DFT results

compound	symmetry	system	method	remark	highest phonon wavenumber at q = 0 (without LO–TO splitting) [cm^-1]
orthorhombic Ag₃Sn	-	uniaxial strain ε = +0.75% along [010]	r²SCAN	without LO-TO splitting	153
BPd	I4/mmm	-	r²SCAN	without LO-TO splitting	956
Au2AgIn	P4/mmm	-	PBEsol	without LO-TO splitting	162
HfZrMoAu	F-43m	-	HSE06	without LO-TO splitting	188
Heusler Fe₂MnSi	-	-0.8% isotropic strain within the (110) plane	r²SCAN	without LO-TO splitting	367
SiTiZr	I4/mmm	-1.2% isotropic strain within the (001) plane	r²SCAN	without LO-TO splitting	351
Pb2Te3	R-3m	-	rVV10	without LO-TO splitting	101
F₃RbTa	Pm3̄m	biaxially strained by -2.25% in the (001) plane, cell otherwise fixed	r²SCAN	without LO-TO splitting	516